DFT results

At the r2SCAN+rVV10 level, a gain peak (mostly the antisymmetric C-H stretch of CH3 bonded to N; the lower in wavenumber of 2 such) in the infrared difference spectrum (after less before, reacting groups only, field normal to the surface, 20 cm-1 line width) of the step N-H* + Hf(NMe2)4 → N-Hf(NMe2)3* + HNMe2 on β-Si3N4(10-10) with 4.5 NH2 and 4.5 NH per nm² (1.3 nm² cell) (remark: not checked against measurements; the product may have lower forms) shows an increase in infrared intensity per cell (equivalent single line of the same height) of 21 km/mol.

At the r2SCAN+rVV10 level, a gain peak (mostly the symmetric Si-H stretch of SiH2 bonded to C and Si) in the infrared difference spectrum (after less before, reacting groups only, field normal to the surface, 20 cm-1 line width) of the step SiH3CH3(g) → SiH2CH3* + H* (at an adatom and the nearest rest atom (bare Si and bare Si)) on bare Si(111)-2×2 with adatoms (slab model with a cell area of 1.5 nm²) (remark: not checked against measurements; the product may have lower forms) shows an increase in infrared intensity per cell (equivalent single line of the same height) of 7.4 km/mol.

According to r2SCAN+rVV10, a gain peak (mostly the antisymmetric deformation of CH3 bonded to N; the higher in wavenumber of 2 such) in the infrared difference spectrum (after less before, reacting groups only, field normal to the surface, 20 cm-1 line width) of the step Si-H* + Hf(NMe2)4 → Si-Hf(NMe2)3* + HNMe2 on H/4H-SiC(0001) (1 ML, Si on-top sites) (slab model with a cell area of 1.0 nm²) (remark: not checked against measurements; the product may have lower forms) has an increase in infrared intensity per cell (equivalent single line of the same height) of 1.3 km/mol.

At the r2SCAN+rVV10 level, a gain peak (mostly the antisymmetric deformation of CH3 bonded to N; the highest in wavenumber of 3 such) in the infrared difference spectrum (after less before, reacting groups only, field normal to the surface, 20 cm-1 line width) of the step Hf(NMe2)4 → Hf(NMe2)3* + NMe2* on clean Ru(0001) (slab model with a cell area of 1.0 nm²) (remark: not checked against measurements; the product may have lower forms) shows an increase in infrared intensity per cell (equivalent single line of the same height) of 5.0 km/mol.

According to r2SCAN+rVV10, a gain peak (mostly the symmetric C-H stretch of CH3 bonded to Pt) in the infrared difference spectrum (after less before, reacting groups only, field normal to the surface, 20 cm-1 line width) of the step Pt(MeCp)Me3 → C9H15Pt* + H* (Pt(MeCp)Me3 dissociates at a C-H bond of the ring's methyl) on p(2×2)-O on Ir(111) at a quarter monolayer in fcc hollows (slab model with a cell area of 1.0 nm²) (remark: not checked against measurements; the product may have lower forms) has an increase in infrared intensity per cell (equivalent single line of the same height) of 26 km/mol.

At the r2SCAN+rVV10 level, a gain peak (mostly the N-H stretch of weakly hydrogen-bonded NH bonded to two Hf and Si) in the infrared difference spectrum (after less before, reacting groups only, field normal to the surface, 20 cm-1 line width) of the step N-H* + SiMe3(NMe2) → N-SiMe3* + HNMe2 on aminated monoclinic HfO2(001), with 3.8 bridging NH2 and 3.8 bridging OH per nm² (1.1 nm² cell) (remark: not checked against measurements; the product may have lower forms) shows an increase in infrared intensity per cell (equivalent single line of the same height) of 3.2 km/mol.

At the r2SCAN+rVV10 level, a gain peak (mostly the bend of OH bonded to Mg and Si) in the infrared difference spectrum (after less before, reacting groups only, field normal to the surface, 20 cm-1 line width) of the step Mg-O-H* + Hf(NMe2)4 → Mg-O-Hf(NMe2)3* + HNMe2 (earlier: MgCp2 binds at O-H and loses Cp as CpH, then H2O replaces the grafted group's Cp with OH, releasing CpH) on α-cristobalite SiO2(101) with a single-silanol density of 4.9 nm⁻² (slab model with a cell area of 1.6 nm²) (remark: not checked against measurements; other bonds also changed, which the equation doesn't show; the product may have lower forms) shows an increase in infrared intensity per cell (equivalent single line of the same height) of 92 km/mol.

According to r2SCAN+rVV10, a gain peak (mostly the scissor of NH2 bonded to two Mo) in the infrared difference spectrum (after less before, reacting groups only, field normal to the surface, 20 cm-1 line width) of the step NH3 → NH2* + H* (NH3 dissociates at a bond to H) on bare Mo(110) (1.1 nm² cell) (remark: not checked against measurements; the product may have lower forms) has an increase in infrared intensity per cell (equivalent single line of the same height) of 33 km/mol.

At the r2SCAN+rVV10 level, a gain peak (mostly the bend of OH bonded to Al and In) in the infrared difference spectrum (after less before, reacting groups only, field normal to the surface, 20 cm-1 line width) of the step O-AlCl2* + H2O → O-AlCl(OH)* + HCl (earlier: AlCl3 monomer binds at O-H and loses Cl as HCl) on amorphous InGaZnO4 with a surface OH density of 6.9 nm⁻² (slab model with a cell area of 1.2 nm²) (remark: not checked against measurements; one small patch, and a learned potential made the glass; noisy force constants; the product may have lower forms) shows an increase in infrared intensity per cell (equivalent single line of the same height) of 6.1 km/mol.